Task: estimate the r2SCAN+rVV10 result for a neutral Li-on-Mn antisite defect in LiZrMn₂Se₆ (space group P-3m1, trigonal) (simulation box of 30 atoms).
Answer: average DOS within approximately ±0.4 eV of the Fermi level 0.315 states/eV per atom, spin polarization around the Fermi energy 66.90 %, total spin moment m_s of the cell 15.14 μ_B and maximum local spin moment 3.772 μ_B

Task: estimate the r2SCAN meta-GGA result for MoCoNi2 (space group Cmcm).
Answer: unit-cell parameter a 4.958 Å, lattice constant b 8.853 Å, unit-cell edge length c 4.164 Å, mass per unit volume 9.894 g cm⁻³, ⟨d_NN⟩ 2.469 Å and min. internuclear distance 2.459 Å